The reaction O-H* + SiH3(NiPr2) → O-SiH2(NiPr2)* + H2 (first ligand exchange) on amorphous SiO2 with 4.1 × 10¹⁴ OH groups/cm² (1.45 nm² cell) was studied in HSE06-D3(BJ)//r2SCAN+rVV10 with a CCSD(T) cluster correction (remark: r2SCAN+rVV10 missed its lab check on barriers; includes a rearrangement after desorption; one patch of a glass that a learned potential made), where its overall barrier E_b (biggest climb from any state to a downstream state, up to and including desorption) equals 1.81 eV. Within RPBE//r2SCAN+rVV10, the etch step (*Si)(*SiH)2SiH + F(g) → (*Si)(*SiH)2Si• + HF(g) (F• taking H) on Si(110) surface with each topmost Si atom bonded to one H atom (1.25 nm² cell) (remark: r2SCAN+rVV10 missed its lab check on barriers; a lower path may exist; no saddle was found; semilocal DFT tends to lower or remove radicals' barriers) is found to have a max(E_later − E_earlier) over all pairs of states on the reaction pathway, desorption included of 0.06 eV. The reaction F* + SiF3* → SiF4 (ligand's removal by a reducing agent's fragment; following SiF4 → SiF3* + F*; the grafted Si is bonded to three Ta of the surface) on clean Ta(110) (1.23 nm² cell) was studied in r2SCAN+rVV10 (remark: not checked against measurements; a higher saddle may lie on the way; other bonds change too), where its max(E_j − E_i) over all states i and later states j of the reaction path, including the desorbed state equals 2.32 eV. Within RPBE on rescaled rev-vdW-DF2 geometries, inward diffusion of N at the Si/Ti-terminated C54-TiSi2(131) surface (axes a < b < c, the most weakly bound atom of an adsorbed layer of 9.5 N atoms/nm² (7 per cell), with the others left on the surface, from its most stable site on the surface to that up to 2.15 Å deep) (remark: not checked against measurements; the layer reconstructs the surface, and other reconstructions may be lower; a lower route may have been missed) is found to have an energy barrier for the entire pathway, neglecting zero-point vibrational energy of 1.79 eV.